| Formula | Space group | System | Theory | Remark | Result |
|---|---|---|---|---|---|
| Co2Cu2InTl intermetallic | P-6m2 | - | PET-OMat-S (machine-learned potential) | without LO-TO splitting | top optical phonon 209 cm⁻¹ |
| ordered Hf0.25Ti0.75O2 | Pm | - | DFT (PBE) | doubtful | hole mass (harmonic mean over directions) 5.033 m_e |
| SrCeO3 (strontium cerate) | P3m1 | +1.6% equibiaxial strain in (0001) | DFT (r2SCAN) | - | volume 16 Å³ per atom |
| mercury zirconium tantalum oxide (HgZrTa2O8) | Cm | - | DFT (PBEsol) | - | calculated smallest direct gap 1.682 eV |